Calculated properties

Within ωB97X-D3(BJ), gaseous Sn(allyl)Me3⁺ (doublet, cation of: (allyl)trimethyltin) is found to have a zero-point vibrational energy of 4.855 eV.

An O atom (neighbours Ga at 1.82 Å (which has 4 O), Zn at 1.88 Å (4 O), In at 2.21 Å (6 O)) in amorphous indium gallium zinc oxide with an atomic ratio of In:Ga:Zn = 1:1:4 (pristine, quenched model 2, 1 eV broadening, energies calibrated against the measured ZnO peak) was studied in r2SCAN with half a core hole (remark: such values missed their lab check; a learned potential made the glass), where its O K-edge absorption onset at a cross section of 0.25 Mb equals 532.27 eV, its absorption-weighted mean photon energy ⟨E⟩ at the O K edge from 528 to 548 eV equals 538.64 eV, its position of the 1st of 3 absorption peaks at the O K edge equals 534.7 eV, its O K-edge photoabsorption peak location (no. 2 of 3) equals 537.4 eV and its energy of the 3rd of 3 peaks in the O K-edge XAS spectrum equals 543.6 eV.

The reaction [C5H5N]* + Ru(dmbd)(CO)3 → [C5H5N]Ru(dmbd)(CO)2* + CO (Ru(dmbd)(CO)3 = tricarbonyl(2,3-dimethylbutadiene)ruthenium) at a full inhibitor layer of pyridine (bound by pyridine → pyridine*; 2.5 per nm²) on Ru(0001) (clean surface) (supercell area 1.57 nm², p_gas = 10 Pa) was studied in transition-state theory on optB88-vdW//r2SCAN+rVV10 (remark: not checked against measurements; from a constrained structure, not a true saddle; with estimated vibrations), where its log10 of the site-normalised net rate (s⁻¹) at 150 °C, parallel reactions not considered equals -13.2, its log10 of the site-normalised net rate (s⁻¹) at 250 °C, parallel reactions not considered equals -11.2 and its log10 of the site-normalised net rate (s⁻¹) at 350 °C, parallel reactions not considered equals -9.9.

Within optB88-vdW//rev-vdW-DF2, cyclo[C(CCHO)CCHCHCH]_ads → cyclo[C(CCH)CCHCHCH]_ads + O_ads at the rhodium (211) surface (remark: not checked against measurements) is found to have a reaction energy with each species adsorbed separately of -0.20 eV.